Simulation summary

| formula | symmetry | case | method | volume [Å³ per atom] |
|---|---|---|---|---|
| Cl3 P3 Sb2 V2 | Pmm2 | at 1.5 GPa | AM05 | 21 |